| Crystal | Symmetry | System | Theory | Result |
|---|---|---|---|---|
| MoRu6W | #187 | - | hybrid DFT (HSE06) | density of electronic states g(E) within roughly 0.2 eV on either side of the Fermi level 0.813 states/eV per atom |
| CoGeTa | #129 | uniaxial strain ε = -0.75% along [001] | HISS | density of electronic states g(E) within roughly 0.2 eV on either side of the Fermi level 0.215 states/eV per atom; E(ε) − E(0) 0.813 meV atom⁻¹; uniaxial stress σ (positive in tension) -2.640 GPa |